KBaP in F-43m by DFT-HSE06 → calculated smallest valence-to-conduction band gap at the same k-point 2.034 eV, arithmetic mean of the Voigt and Reuss shear moduli 13.02 GPa, modulus of elasticity (Hill average) 33.61 GPa, single-crystal elastic constant C11 51.71 GPa, single-crystal elastic constant C12 14.21 GPa, single-crystal elastic constant C44 10.17 GPa